Calculated properties

## YCI, 2D form, +3% uniaxial strain in its plane, at right angles to a shortest lattice vector
LDA results
work function: 4.74 eV